Hf0.5Zr0.5O2 (polar orthorhombic, Pca2_1) co-doped with Gd on 6.25% and Si on 3.12% of cation sites, with charge-compensating vacancies on 1.56% of the O sublattice, stress-free, one quasi-random Zr15Hf14Gd2SiO63 cell | HSE06 on r²SCAN+rVV10 geometries (remark: not checked against measurements; 4f levels left out) | calculated band-gap energy (counting any defect levels): 5.25 eV
C6H5O3⁻ in water, singlet; ligand, in any protonation state: maltolate | ωB97M-V/SMD//B3LYP-D4 with no outer waters | most negative donor atom charge (IAO): -0.86 e
H interstitial in a TiN(001)/amorphous Al2O3/TiN(001) stack containing 5.2 additional O per nm², 2.5 Å from the electrode's outer plane at interface 1, 8.6×10¹³ per cm² | DFT (PBEsol) (remark: one site in one model; only its sign was checked against measurements) | electron barrier shift (positive for an increase in effective work function): -0.32 eV
Ge substitutional at the Mo site of freestanding single-layer 2H-MoSe2 | hybrid DFT (HSE06) (remark: a lower bound, as the guest's own compounds aren't counted; not checked against measurements) | E_form of the neutral defect, Mo-rich, Ge reference: diamond-structure bulk: 4.80 eV | E_form of the neutral defect, Se-rich, Ge reference: diamond-structure bulk: 2.49 eV
polar orthorhombic (Pca21) Hf0.5Zr0.5O2 with Ca on 3.12% of the cation sites and compensating vacancies on 1.56% of the O sites, (111) film at +1% biaxial strain, one quasi-random Zr16Hf15CaO63 cell, single domain, axis 1 the long one and 3 along the polarization as counted from fluorite | r²SCAN+rVV10 (remark: not checked against measurements) | e33 piezoelectric coefficient: -1.26 C/m2 | e31 piezoelectric coefficient: -1.52 C/m2 | e32 piezoelectric coefficient: -1.62 C/m2 | e15 piezoelectric coefficient: -0.24 C/m2 | e24 piezoelectric coefficient: 0.66 C/m2
loss of F⁻ from GeF3I on gas-phase electron attachment to leave neutral GeF2I | CCSD(T)//ωB97X-D3(BJ) (remark: not checked against measurements) | reaction threshold energy from thermochemistry at 0 K: 1.88 eV
C15 HfMo2 | RPBE (remark: not checked against measurements) | spin-summed Fermi surface area: 25.0 Å⁻² | vF (Fermi-surface average): 6.05 ×10⁵ m/s | electronic density of states at the Fermi energy, N(EF): 0.518 states/(eV atom)
bare AlN(10-10), band of the skeletal bend at Al bonded to four N (mixed with the antisymmetric Al-N stretch of N bonded to three Al and Si; skeletal bend at Si bonded to three C and N; the lower in wavenumber of 2 such; one mode per cell) at the reacting site after the step SiMe3(NMe2) → SiMe3* + NMe2*, 0.9 nm² cell | rev-vdW-DF2 (remark: not checked against measurements; the product may have lower forms) | IR intensity per cell with the field normal to the surface: 1.4 km/mol
the gas-phase dissociative electron attachment e⁻ + BMe2(NMe2) → BMe2 + NMe2⁻ | PBE0-D3(BJ)//ωB97X-D3(BJ) (remark: not checked against measurements) | reaction threshold energy from thermochemistry at 0 K: 4.68 eV
α-quartz silica [P3_221], Cu–N complex (Cu_i–N_O), charge +1, spin 1/2, about C1 symmetry, nucleus: Si with 3 O at 1.60 to 1.64 Å and 1 N at 1.68 Å, 2.77 Å from the atom with the most spin, mean of 2 alike | PBEsol on HSE06 geometries (remark: the isotropic part lacks core polarization) | ²⁹Si isotropic hyperfine coupling constant: 13.9 MHz | ²⁹Si anisotropic HFCC A_aniso (A∥ = A_iso + 2A_aniso): -0.63 MHz
an O vacancy near the interface of amorphous HfO2 on amorphous InGaZn4O7, 2.9 Å into the amorphous InGaZn4O7 from interface 2, at a site bonded to 1 Ga + 3 Zn | hybrid DFT (HSE06) (remark: one site in one model; one charge is only metastable; the glass itself may hold the carrier; a lower structure may be missing; this method missed its lab check; includes rebonding) | ε_vert(+1→+2) − E_VBM(a-InGaZn4O7): 1.78 eV | structural relaxation energy after vertical charging, q = +1 to q = +2: 1.45 eV | ΔQ (+2/+1): 10.0 amu^½ Å
surface reaction CH3NC(CH3)(O)NCH3(ads) → Me-amd(ads) + O(ads) on Ir(111), Me-amd: N,N'-dimethylacetamidinate | harmonic transition-state theory on r²SCAN+rVV10//rev-vdW-DF2 (remark: the same calculation in rev-vdW-DF2 missed its lab check on barriers) | log₁₀ of the forward rate constant kf (s⁻¹) at 200 °C: 8.0 | log₁₀ of the forward rate constant kf (s⁻¹) at 300 °C: 8.8 | log₁₀ of the forward rate constant kf (s⁻¹) at 400 °C: 9.4 | lg(k_rev/s⁻¹) at 300 °C, site-normalised, unit coverages: -0.1
vacuum-separated ZrO2 (011) slab containing 4 cation planes and constructed from the non-centrosymmetric orthorhombic structure (space group Pca2_1), polar axis c, with 1 × (F⁻ added on the positive face and O replaced by F on the negative face) per 38 Å² cell | HSE06 on r²SCAN+rVV10 geometries (remark: this method missed its lab check; the k-mesh can miss a band edge) | ionisation potential from the bulk valence band maximum at the positively polarised face: 9.25 eV | bulk-referenced ionization potential of the negatively polarized surface: 7.33 eV
Rh2Ga9 [Pc], r2SCAN structure, axes b < a < c | r²SCAN + spin-orbit coupling + Boltzmann transport with a constant relaxation time (remark: the same calculation in r2SCAN missed its lab check on Hall coefficients for a constant mean free path) | orientationally averaged weak-field ordinary Hall coefficient at 295 K: -1.50 ×10⁻¹⁰ m³/C
diamond-cubic Ge [Fd-3m], Ti migration by the interstitial mechanism, path: the lowest for long-range travel, charge +1 | DFT (r2SCAN) (remark: this method missed its lab check) | migration barrier at a hydrostatic volumetric strain of -1.5%: 1.287 eV | migration barrier at a hydrostatic volumetric strain of +1.5%: 1.139 eV | minimum hopping barrier among orientations at ε_biaxial = -2% in the (001) plane: 1.318 eV | minimum hopping barrier among orientations at ε_biaxial = +2% in the (001) plane: 1.053 eV | migration energy at -1% strain under uniaxial stress along [110], most favorable orientation: 1.216 eV | migration energy at +1% strain under uniaxial stress along [110], most favorable orientation: 1.159 eV
amorphous In-Ga-Zn-O (In:Ga:Zn = 1:1:4), O atom (bonded to 1 In, 1 Ga and 1 Zn; 2.38 Å from the defect) at an O vacancy (charge 0; the missing O was bonded to 1 In, 1 Ga and 1 Zn; nearest metals Ga at 1.4 Å, Zn at 1.5 Å, In at 2.8 Å, Ga at 3.3 Å and Zn at 3.5 Å) | DFT (r2SCAN) (remark: such values missed their lab check; a learned potential made the glass) | ¹⁷O QCC (C_Q): 3.52 MHz | asymmetry parameter of the nuclear quadrupole interaction: 0.77
4H-silicon carbide, F interstitial defect (F_i), 4H polytype, charge -1, no free-carrier scattering, 1e20 defects/cm³, averaged over directions | r²SCAN + T-matrix and Boltzmann transport (remark: this method missed its lab check on dopants that give free carriers; the defect's scattering is probably a little low) | κ_lat at 300 K with boundary scattering (L = 20 nm): 27.3 W/(m·K) | κ_lat at 300 K with boundary scattering (L = 100 nm): 66.7 W/(m·K) | κ_lat at 300 K with boundary scattering (L = 1000 nm): 149 W/(m·K)
single S vacancy in suspended monolayer 2H-WS2 subjected to 4% equibiaxial tension | rev-vdW-DF2 (remark: not checked against measurements) | formation energy of the neutral defect relative to α-S: 3.53 eV | neutral-state formation energy at the W-rich chemical potential limit: 2.36 eV | neutral-state formation energy at the S-rich chemical potential limit: 3.53 eV
single Pt adatom on a free-standing pristine 1H-MoSe2 monolayer | rev-vdW-DF2 on r²SCAN+rVV10 geometries (remark: the same calculation in r2SCAN+rVV10 missed its lab check; the top is a crossing of two electronic states) | saddle-point energy for passing through, measured from the free-atom limit: -0.57 eV
vacuum-separated HfO2 (011) slab containing 8 cation planes and constructed from the non-centrosymmetric orthorhombic structure (space group Pca2_1), polar axis c, with 3 NH3 taken up on each face per 37 Å² cell | one-shot HSE06 on r²SCAN+rVV10 orbitals and geometries (remark: not checked against measurements) | energy of the parent bulk crystal relative to the bulk monoclinic (P21/c) phase: 71.9 meV per cation
gas-phase dissociation Fe(C4H6)(CO)3⁺ → Fe(CO)3 + 1,3-C4H6⁺, ligand: butadiene | ωB97M-V//ωB97X-D3(BJ) (remark: not checked against measurements; the double hybrid and the other functionals disagree) | E_diss at 0 K: 3.82 eV
RuAl [Pm-3m], off-center H on Ru's site | PBEsol + defect scattering theory (remark: not checked against measurements) | dρ_0/dc (c → 0): 6.96 μΩ cm per at.%
(111)[1-10] symmetric tilt GB in C11b-structured WSi2 | RPBE (remark: not checked against measurements) | interfacial energy of the grain boundary: 1.784 J/m2
amorphous InGaZnO4 of low density (5.24 g/cm³), Zn atom (bonded to 4 O at 1.91 to 2.02 Å) (the higher in coupling of 2 such), defect-free, quenched sample 7 | HSE06 on r²SCAN geometries (remark: such values missed their lab check; a learned potential made the glass) | C_Q (e²qQ/h) of ⁶⁷Zn: 15.7 MHz